Computed values

| compound | system | functional | remark | adsorption energy of the intact molecule, negative when bound [eV] |
|---|---|---|---|---|
| amorphous SiO₂ with 4.1×10¹⁴ OH/cm² | HfCl4 adsorbed on a full inhibitor layer of benzotriazole (bound by benzotriazole + OH* → C6H4N3* + H2O; 2.1 per nm²), less one molecule per cell,, 1.45 nm² cell | ωB97M-V//r2SCAN+rVV10 | not checked against measurements; one patch of a glass that a learned potential made; the reference layer relaxed to a lower form; the slab has a lower form | -1.56 |